First-principles data

Within DFT-r2SCAN, a (100) film of As1 Cd1 Cs1 (~9 Å thick, indexed on the ordered crystal's axes, outermost As replaced by Bi) is found to have an electron affinity of 2.4 eV.

Within SOGGA, a (001)-oriented monoclinic Bi1 Ga1 Se3 surface (space group P21/m) (20.0 Å slab) is found to have an electron affinity of 3.9 eV.

Within DFT (LDA), a sheet of NaH3O2 (space group Pbca) (2 layers) is found to have an electron affinity of 1.6 eV.

A (100) film of Be1 Te3 Zn2 (roughly 8 Å in thickness, corresponding to a {110} face of the cubic parent) was studied in DFT-HSE06, where its electron affinity equals 3.0 eV.

Within DFT-HSE06, a (010)-oriented double perovskite LiLa2ReO6 surface (8.5 Å slab) is found to have an electron affinity of 3.8 eV.

Within DFT-HSE06, a (010)-oriented monoclinic Pb5 Sn1 Te6 surface (space group C2/m) (13.6 Å slab) is found to have an electron affinity of 3.7 eV.

The (010) surface of SrAl2TiO6 (space group C2/c) (11.0 Å film) was studied in AM05, where its electron affinity equals 3.7 eV.

Within DFT-PBEsol, a (100)-oriented tetragonal K1 O4 Rb2 Tc1 surface (space group I-4) (15.8 Å slab) is found to have an electron affinity of 2.6 eV.

Within r2SCAN+rVV10, a sheet of Pb2GeBr6 (space group P-31m) (4 layers) is found to have an electron affinity of 3.9 eV.

a (11-20)-oriented rhombohedral Au1 Cs1 F6 surface (space group R-3) (11.9 Å slab) was studied in r2SCAN+SOC, where its electron affinity equals 6.3 eV.

a (001)-oriented orthorhombic Ba1 Hf1 Se3 surface (space group Cmcm) (10.4 Å slab) was studied in DFT-r2SCAN, where its electron affinity equals 3.4 eV.

The (110) surface of HfSeTe (space group F-43m) (11.0 Å film) was studied in DFT-r2SCAN, where its electron affinity equals 5.1 eV.

Within DFT-r2SCAN, a (100)-oriented monoclinic Ca3 N2 surface (space group C2/m) (12.1 Å slab) is found to have an electron affinity of 1.9 eV.

Within r2SCAN+D3(BJ), a sheet of monoclinic Hf4 S1 Se9 Ti1 (space group Cm) (1 ML) is found to have an electron affinity of 5.4 eV.

Within r2SCAN-L, a (001)-oriented monoclinic Ba1 Br2 H4 O2 surface (space group C2/c) (3.8 Å slab) is found to have an electron affinity of 1.7 eV.

A sheet of monoclinic Br6 Ge1 Mn2 (space group C2/m) (1 ML) was studied in HISS, where its electron affinity equals 3.0 eV.